At the r²SCAN level, Al4AsN2Sb in Pmm2 shows a mean atomic volume of 16.6 Å³/atom.

At the N12 level, In4P3Sb in I-42m shows a mean atomic volume of 27.1 Å³/atom.

According to r2SCAN+rVV10, hafnium zirconium platinum selenide (HfZrPtSe6) in P3m1 has a mean atomic volume of 24.1 Å³/atom.

According to GFN1-xTB (tight binding), aluminum indium arsenide (Al3InAs4) in P-43m (at 6 GPa) has a mean atomic volume of 21.0 Å³/atom.